ScSbO4 in P2/c | GGA-PBEsol | average electron effective mass: 0.49 mₑ
Rb2KNa3F6 in C2 | GGA-PBEsol | average electron effective mass: 0.53 mₑ
ZrSi5N8 in F-43m | GGA-PBEsol | average electron effective mass: 0.51 mₑ
ordered AlAs0.5Sb0.5 in Pmm2 | TASK | average electron effective mass: 0.30 mₑ
Sr2LaFeO6 in Fm-3m | HSEsol (remark: not the ground state) | average electron effective mass: 0.97 mₑ
ordered Sn0.5Ge0.5S2 in I-4 | GGA-PBEsol | average electron effective mass: 0.33 mₑ
SrLuAgS3 in Cmcm | HSE | average electron effective mass: 0.60 mₑ
RbGeP in R3m | r²SCAN+rVV10 | average electron effective mass: 0.34 mₑ